Calculated properties

## tetragonal La2MnPt3Ge4 (P-4m2)
r²SCAN results
ΔHf: -0.96 eV/atom

## NaTlPu2Cl8 (P2/m)
r2SCAN+rVV10 results
ΔHf: -2.16 eV/atom

## PdPtSe4 (C2/m)
r2SCAN+rVV10 results
ΔHf: -0.38 eV/atom

## hexagonal Ba4Ge3S9Cl2 (P6_3)
r2SCAN+rVV10 results
ΔHf: -1.63 eV/atom

## orthorhombic Sc6Ni5Sn (Cmmm)
r²SCAN results
ΔHf: -0.45 eV/atom

## cubic Cu3Sn4O12 (Im-3)
r²SCAN results
ΔHf: -1.36 eV/atom

## triclinic C15H10Cl2N4O2 (P-1)
r2SCAN+rVV10 results
ΔHf: -0.07 eV/atom

## orthorhombic CuFeAlO4 (C222_1)
r2SCAN+U results
ΔHf: -1.97 eV/atom